Task: estimate the r2SCAN result for LiCeTiO4 [P4/nmm].
Answer: volume 12.1 Å³ per atom

Q: What does r2SCAN give for BaAuSn [Imm2]?
A: The volume is 29.4 Å³ per atom.